compound; symmetry; method; remark; formation energy [eV/atom]
PtHfSe₃Te; Pm, monoclinic; rev-vdW-DF2; -; -0.72
Ag₃Au₈; C2/m, monoclinic; PET-OMat-S (machine-learned potential); -; -0.06
BaSr2TiAl2O9; P-3m1; DFT-r2SCAN; -; -3.07
Sn₂MoNb₅; P4̄m2, tetragonal; DFT-r2SCAN; -; -0.21
Pt₅Cr₃; Cmmm, orthorhombic; DFT (LDA); doubtful: it includes the strain energy of another functional's geometry; -0.01
Ni₃Co₂Si₁₀; Immm, orthorhombic; WC; doubtful: it includes the strain energy of another functional's geometry; -0.51
GaIrCaSrO₆; Cm, monoclinic; rMS-RPBEl; doubtful: it includes the strain energy of another functional's geometry; -1.71
Ru₂SrBaTe₂O₁₂; C2, monoclinic; DFT-r2SCAN; -; -1.70
Al₂Sr₃Ge₂; Immm, orthorhombic; DFT-HSE06; doubtful: it includes the strain energy of another functional's geometry; -0.55
Sc₄Y; I4/mmm, tetragonal; DFT (LDA); doubtful: it includes the strain energy of another functional's geometry; 0.10
NiPt₂Co₂Fe₅; P4mm, tetragonal; DFT-PBEsol; -; -0.07
Ag₅F₃Br₂; C2/m, monoclinic; DFT (LDA); doubtful: it includes the strain energy of another functional's geometry; -0.79
Zn2SiGeP3Sb; P1; r²SCAN+rVV10; -; -0.21
Ga₃Y; Pm3̄m, cubic; vdW-DF-cx; doubtful: it includes the strain energy of another functional's geometry; -0.58
Zn4TeSe3; R-3m; PBEsol+D3; doubtful: it includes the strain energy of another functional's geometry; -0.43
Cr₅Ba₅O₁₄; P3̄m1, trigonal; DFT-HSE06; not the ground state; -2.50
MoNb₂S₅Se; Cm, monoclinic; HSE06+D3(BJ); -; -1.14
SnV₃Ge₅; C2, monoclinic; PET-OMat-S (machine-learned potential); -; -0.07
Pd₂NpGe₂; I4/mmm, tetragonal; PET-OMat-S (machine-learned potential); -; -0.46
Ni₃Pt; R3̄m, rhombohedral; MACE-MPA-0 (machine-learned potential); -; 0.03
delafossite copper gallium oxide; -; DFT (LDA); -; -1.64
PdLaGeP; P4/nmm, tetragonal; PET-OMat-S (machine-learned potential); -; -1.00
Mo₃TaSe₈; Pm, monoclinic; r²SCAN+rVV10; -; -0.79
InRuLa₃; P6₃/mmc, hexagonal; DFT-r2SCAN; -; -0.51